First-principles data

Al3P2As (#156) was studied in HSEsol, where its calculated E_gap equals 1.9 eV. Within DFT (PBEsol), TiCrC (R3m) is found to have an enthalpy of formation of -0.4 eV atom⁻¹.